With r2SCAN, we obtain for an O atom (bonded to 2 In and 2 Zn; 3.35 Å from the defect) at an O vacancy (charge +2; the missing O was bonded to 1 Ga and 2 Zn; nearest metals Zn at 2.2 Å, Zn at 2.4 Å, Ga at 2.5 Å, Ga at 2.7 Å and Ga at 2.7 Å) in amorphous InGaZnO4 quenched at 270 K/ps (remark: such values missed their lab check; a learned potential made the glass; includes a lasting rearrangement of the glass; the sign means little, as η is near 1) a ¹⁷O quadrupole coupling C_Q (eQV_zz/h) of 3.08 MHz and an EFG asymmetry parameter η of 0.95.